Computed values

NaNb₂PS₁₀ (space group C2/c) was studied in r2SCAN+rVV10 shifted to the HSE06 gap, where its zero-frequency electronic refractive index equals 2.49, its electronic dielectric constant equals 6.18, its RI at 589 nm equals 2.67, its long-wavelength birefringence equals 0.263, its birefringence value (Δn) at λ = 589 nm equals 0.403 and its photon energy at which the direct absorption coefficient reaches 1 μm⁻¹ equals 2.56 eV.
Within r2SCAN, La6Si7Br3 (space group Pmmn) is found to have a D(E_F) of 0.25 per eV per atom.
Within HSE06, Sc2(SeO3)2(SeO4) (space group P21/c) is found to have a calculated band gap E_g of 5.67 eV.
Within r2SCAN+U shifted to the HSE06 gap, Fr₂TlMo₃F₁₂ (space group R-3m) is found to have an ordinary refractive index at 589 nm of 1.65 and a refractive index at 589 nm for light polarized along c of 1.69.
Within r2SCAN+rVV10, Fr3ScO3 (space group C2/m) is found to have an electron occupation of the 3d subshell per scandium atom of 1.4, a VBM-referenced center of mass of the occupied Sc 3d partial DOS of -1.14 eV, an electron occupation of the 2p subshell per oxygen atom of 5.2 and a VBM-referenced center of mass of the occupied O 2p partial DOS of -0.76 eV.
sodium iron double molybdate (space group C2/c) was studied in r2SCAN+U, where its ΔH_f equals -1.95 eV/atom.
RbSb(SO₄)₂ (space group R32) was studied in r2SCAN+SOC, where its E_g (r2SCAN+SOC) equals 4.03 eV.
Sc₂MgPd (space group P4/mmm) was studied in r2SCAN, where its ΔH_f equals -0.42 eV/atom.
Within r2SCAN, Al(SO₄)F (space group C2/c) is found to have an elastic modulus c46 of -8.2 GPa.
Within r2SCAN, Ti3SnO (space group Cmcm) is found to have a volume of 14.8 Å³ per atom.
Cs₃TiF₇ (space group P4/mbm) was studied in r2SCAN, where its bulk elastic modulus equals 26 GPa.
Within r2SCAN, Nb4GaC2Sb (space group P-6m2) is found to have a zz component of the Sb electric-field-gradient tensor in its principal axis system of -15.9 ×10²¹ V/m², a η of the EFG at Sb of 0.00, a magnitude of the Sb quadrupole coupling constant of 209 MHz and a highest Sb NQR frequency of 62.7 MHz.
Within HSE06, C₁₂H₁₀Br₂N₂Zn (space group P-1) is found to have a calculated band gap E_g of 2.85 eV.
BaBiSe₃ (space group C2/m) was studied in r2SCAN+rVV10, where its E_above_hull equals 112 meV/atom, its E_coh equals 3.69 eV/atom, its volumetric mass density equals 5.76 g/cc and its formation enthalpy with spin-orbit coupling equals -1.069 eV/atom.
KCo2As2 (space group I4/mmm) was studied in r2SCAN, where its average QTAIM charge of K equals 0.78 e, its average QTAIM charge of Co equals 0.11 e and its average QTAIM charge of As equals -0.50 e.
Co₄IrGa₅ (space group P4/mmm) was studied in r2SCAN, where its unscreened free-carrier plasma energy ħω_p equals 4.37 eV, its smallest principal value of unscreened ħω_p equals 3.05 eV, its ħω of the lowest plasmon equals 20.26 eV, its solar absorptance at zero transmittance equals 47 %, its luminous transmittance T_lum for a 10 nm thin film equals 29 % and its hyperbolic window width equals 0.00 eV.
V₁₂PtAl₃ (space group Pmmm) was studied in r2SCAN, where its PDOS(E_F) of vanadium 3d orbitals per eV per atom of V equals 1.24, its PDOS(E_F) of platinum 5d orbitals per eV per atom of Pt equals 0.17 and its PDOS(E_F) of aluminum 3p orbitals per eV per atom of Al equals 0.24.
Within r2SCAN, MgMoPd6 (space group P4/mmm) is found to have a worst-axis resistivity scaling figure of merit ρ_0 × λ of 214 ×10⁻¹⁶ Ω m².
CsHgScF₆ (space group P312) was studied in r2SCAN, where its splitting of the top two valence bands equals 0.00 eV.
Within r2SCAN, BaAgZnGa2 (space group I-4m2) is found to have a hyperbolic window width of 0.00 eV and a mean imaginary dielectric constant ε₂ due to interband transitions at wavelengths of 800 to 2500 nm of 31.
Within r2SCAN, Li₃Ac₂InPb₄ (space group P-4m2) is found to have a mean Bader atomic volume of lithium of 3.8 Å³, a mean Bader atomic volume of actinium of 30.3 Å³, a mean Bader atomic volume of indium of 30.0 Å³ and a mean Bader atomic volume of lead of 41.7 Å³.
Within r2SCAN, V₂Te₂O₉ (space group Fdd2) is found to have a hole eff. mass (a direction) of 1.9 m0, a m_h* (∥ c) of 3.8 m0 and a hole eff. mass (b direction) of 16 m0.
Within r2SCAN, ZrVIr (space group Amm2) is found to have a density of states at the Fermi level with spin-orbit coupling of 0.64 per eV per atom and a binding energy per atom relative to free atoms (SOC included) of 6.21 eV/atom.
Within r2SCAN, perovskite TbRhO₃ is found to have a hole eff. mass (b direction) of 1.6 m0, a hole eff. mass (a direction) of 3.2 m0 and a m_h* (∥ c) of 4.3 m0.
Within r2SCAN+rVV10, hexagonal trirubidium antimonide (space group P6₃/mmc) is found to have an electron effective mass m_n* (density of states) of 0.16 m0, an effective density of states in the conduction band at 300 K of 1.7e+18 cm⁻³, an E_CB2 − E_CB1 of 2.04 eV, a valence-band hole effective mass of 2.6 m0, a valence band DOS mass of 6.3 m0 and a valence band effective density of states N_v at 300 K of 4e+20 cm⁻³.
Within GW (G0W0@r2SCAN), Ga₇BN₈ (space group Cm) is found to have a calculated band gap E_g of 3.69 eV.
Within r2SCAN, Zr₂MnIr (space group P4/mmm) is found to have a nearest-neighbour Zr–Ir distance of 2.85 angstrom and a nearest-neighbour Zr–Mn distance of 2.85 angstrom.
Within r2SCAN, Sr₂Ca₂Pd₃ (space group C2/m) is found to have an imaginary part of the interband dielectric function at 0.5 eV of 55, an imaginary part of the interband dielectric function at 0.75 eV of 34, an imaginary part of the interband dielectric function at 1 eV of 24, an imaginary part of the interband dielectric function at 1.25 eV of 19, an imaginary part of the interband dielectric function at 1.5 eV of 14 and an imaginary part of the interband dielectric function at 2 eV of 8.6.
MgCo3(P2O7)2 (space group P21/c) was studied in r2SCAN+U, where its electron effective mass m_n* (density of states) equals 24 m0, its effective density of states in the conduction band at 300 K equals 3e+21 cm⁻³, its E(next same-spin CB) − E(lowest CB) equals 0.40 eV, its valence band DOS mass equals 18 m0, its valence band effective density of states N_v at 300 K equals 1.9e+21 cm⁻³ and its VB1–VB2 splitting in the spin channel of the VBM equals 0.06 eV.
Y₅Pt₂In₄ (space group Pbam) was studied in r2SCAN, where its elastic modulus c11 equals 120 GPa, its elastic modulus c12 equals 48.5 GPa, its elastic modulus c13 equals 58.1 GPa, its elastic modulus c22 equals 137 GPa, its elastic modulus c23 equals 55.2 GPa and its elastic modulus c33 equals 106 GPa.
KLuS2 (space group R-3m) was studied in r2SCAN, where its electron occupation of the 3p subshell per potassium atom equals 6.0, its VBM-referenced center of mass of the occupied K 3p partial DOS equals -13.03 eV, its electron occupation of the 5d subshell per lutetium atom equals 1.8, its electron occupation of the 4f subshell per lutetium atom equals 14, its VBM-referenced center of mass of the occupied Lu 4f partial DOS equals -3.63 eV and its electron occupation of the 3p subshell per sulfur atom equals 4.9.
Within r2SCAN+rVV10, Cs₂LiTiSb₂ (space group Ibam) is found to have a magnitude of the Li quadrupole coupling constant of 0.088 MHz, a highest Li NQR frequency of 0.050 MHz, a zz component of the Ti electric-field-gradient tensor in its principal axis system of -2.61 ×10²¹ V/m², a η of the EFG at Ti of 0.89, a magnitude of the Ti quadrupole coupling constant of 15.6 MHz and a highest Ti NQR frequency of 3.05 MHz.